DFT results

crystal; space group; method; spectral weight on magnetic ions normalised to the total at the poorer edge of the DMFT energy gap, assigned 0 if there is no gap or a broad band sets it [%]; site-averaged persistent magnetic moment μ_Fe in DMFT [μ_B]
Fe5Ni2; I4/mmm; r2SCAN+DMFT at 600 K with a fixed double counting; 0.00; 1.90